DFT results

With r2SCAN, we obtain for c-In2O3 a bulk elastic modulus of 169 GPa. Measurements on it find a bulk modulus of 178.9 GPa (cubic).
With r2SCAN + SOC, we obtain for Rb3Be2PaO6 (space group P-3m1) a valence-band spin splitting of 0.00 meV, a k-linear spin-splitting coefficient of the valence band of 0.00 eV Å, a spin splitting of the conduction band of 0.00 meV and a spin-splitting strength α in the conduction band of 0.00 eV Å.
Calculations on tetragonal Sc4CoAl3 (space group P4/mmm) with r2SCAN yield a d(log moment)/d(log volume) of 1.11 and an incompressibility K of 84.1 GPa.
Calculations on tetragonal Ti5Al2Sb (space group I4/mcm) with r2SCAN yield an Al-site Vzz of -0.88 ×10²¹ V/m², an Al quadrupolar asymmetry parameter ηQ of 0.09, a magnitude of CQ(Al) of 3.13 MHz, a maximum aluminum nuclear quadrupole resonance (NQR) frequency of 0.938 MHz, a Sb-site Vzz of 1.98 ×10²¹ V/m² and a Sb quadrupolar asymmetry parameter ηQ of 0.16.
Calculations on monoclinic AgMn2Se4 (space group P2/m) with r2SCAN yield an average Bader charge of Ag of 0.43 e, an average Bader charge of Mn of 1.18 e and an average Bader charge of Se of -0.70 e.
With r2SCAN+rVV10, we obtain for rhombohedral HgTl2S (space group R3m) a Drude plasma energy ħΩ_p of 1.44 eV, an RMS Fermi velocity of 4.91 ×10⁵ m/s, an electrical resistivity times electron MFP of 122 ×10⁻¹⁶ Ω m², a minimum plasma frequency of 1.24 eV, a maximum plasma energy ħω_p of 1.79 eV and a ρ0λ along the best axis of 90.6 ×10⁻¹⁶ Ω m².
With r2SCAN, we obtain for tetragonal BaCaMg (space group P4/nmm) a ratio of absorption cross-section to particle volume for a small sphere suspended in water at wavelengths of 400 to 700 nm of 63 μm²/μm³ and a ratio of absorption cross-section to particle volume for a small sphere suspended in water at wavelengths of 700 to 1350 nm of 7.3 μm²/μm³.
With r2SCAN, we obtain for tetragonal SrEuH2Cl2 (space group P4mm) a closest Eu–H contact distance of 2.45 angstrom, a closest Sr–H contact distance of 2.48 angstrom, a closest Eu–Cl contact distance of 3.05 angstrom and a closest Sr–Cl contact distance of 3.06 angstrom.